According to r2SCAN meta-GGA, Ca2CuZn3Ga4 (P-4m2) has a Cu 3d orbital occupancy per atom of 9.7, a centroid of the occupied Cu 3d PDOS (EF = 0) of -3.13 eV, a Zn 3d orbital occupancy per atom of 9.9, a centroid of the occupied Zn 3d PDOS (EF = 0) of -7.59 eV, a Ga 4s orbital occupancy per atom of 1.5 and a centroid of the occupied Ga 4s PDOS (EF = 0) of -6.35 eV.
According to r2SCAN+U, FePaSi2O8 (I-4m2) has a Si 3p orbital occupancy per atom of 0.8, a centroid of the occupied Si 3p PDOS (E_VBM = 0) of -4.00 eV, an O 2p orbital occupancy per atom of 5.0 and a centroid of the occupied O 2p PDOS (E_VBM = 0) of -2.46 eV.
According to r2SCAN meta-GGA, La2Pd3PtAl4 (P-4m2) has a La 5d orbital occupancy per atom of 2.1, a centroid of the occupied La 5d PDOS (EF = 0) of -2.39 eV, a La 4f orbital occupancy per atom of 0.2, a centroid of the occupied La 4f PDOS (EF = 0) of -1.99 eV, a Pd 4d orbital occupancy per atom of 9.3 and a centroid of the occupied Pd 4d PDOS (EF = 0) of -3.65 eV.
At the r2SCAN meta-GGA level, FePd6Pt2 (P42/mnm) shows a Fe 3d orbital occupancy per atom of 6.3, a centroid of the occupied Fe 3d PDOS (EF = 0) of -4.05 eV, a Pd 4d orbital occupancy per atom of 9.3, a centroid of the occupied Pd 4d PDOS (EF = 0) of -2.80 eV, a Pt 5d orbital occupancy per atom of 9.0 and a centroid of the occupied Pt 5d PDOS (EF = 0) of -3.11 eV.
At the r2SCAN+rVV10 level, C11H12N2O (P21) shows a C 2p orbital occupancy per atom of 2.8, a centroid of the occupied C 2p PDOS (E_VBM = 0) of -4.93 eV, a H 1s orbital occupancy per atom of 0.7, a centroid of the occupied H 1s PDOS (E_VBM = 0) of -5.50 eV, an O 2p orbital occupancy per atom of 4.6 and a centroid of the occupied O 2p PDOS (E_VBM = 0) of -3.35 eV.
According to r2SCAN+U, Fr4PuO5 (I4) has a Pu 6d orbital occupancy per atom of 1.8, a centroid of the occupied Pu 6d PDOS (E_VBM = 0) of -2.98 eV, a Pu 5f orbital occupancy per atom of 4.7, a centroid of the occupied Pu 5f PDOS (E_VBM = 0) of -1.84 eV, an O 2p orbital occupancy per atom of 4.8 and a centroid of the occupied O 2p PDOS (E_VBM = 0) of -1.95 eV.
According to r2SCAN meta-GGA, La2CrNpS6 (P21/c) has a Np 5f orbital occupancy per atom of 4.2, a centroid of the occupied Np 5f PDOS (E_VBM = 0) of -0.55 eV, a S 3p orbital occupancy per atom of 4.6 and a centroid of the occupied S 3p PDOS (E_VBM = 0) of -3.27 eV.
At the r2SCAN meta-GGA level, three-layer Aurivillius La2Bi2Ti3O12 shows a Bi 6p orbital occupancy per atom of 1.3, a centroid of the occupied Bi 6p PDOS (E_VBM = 0) of -3.53 eV, a Ti 3d orbital occupancy per atom of 2.0, a centroid of the occupied Ti 3d PDOS (E_VBM = 0) of -3.07 eV, an O 2p orbital occupancy per atom of 4.9 and a centroid of the occupied O 2p PDOS (E_VBM = 0) of -2.21 eV.
According to r2SCAN meta-GGA, Ca3Ge2Si2 (Immm) has a Ge 4s orbital occupancy per atom of 1.5, a centroid of the occupied Ge 4s PDOS (EF = 0) of -8.99 eV, a Ge 4p orbital occupancy per atom of 3.6, a centroid of the occupied Ge 4p PDOS (EF = 0) of -3.03 eV, a Si 3p orbital occupancy per atom of 3.3 and a centroid of the occupied Si 3p PDOS (EF = 0) of -3.80 eV.
At the r2SCAN meta-GGA level, Sr2Au4ZnGa3 (P-4m2) shows a Ga 4p orbital occupancy per atom of 2.7 and a centroid of the occupied Ga 4p PDOS (EF = 0) of -2.92 eV.
According to r2SCAN meta-GGA, YPdSi (Imm2) has an Y 4d orbital occupancy per atom of 2.1, a centroid of the occupied Y 4d PDOS (EF = 0) of -2.67 eV, a Pd 4d orbital occupancy per atom of 9.2, a centroid of the occupied Pd 4d PDOS (EF = 0) of -3.71 eV, a Si 3p orbital occupancy per atom of 3.1 and a centroid of the occupied Si 3p PDOS (EF = 0) of -2.88 eV.
According to r2SCAN meta-GGA, Au6AlSn (C2/m) has a Sn 5p orbital occupancy per atom of 2.6 and a centroid of the occupied Sn 5p PDOS (EF = 0) of -4.15 eV.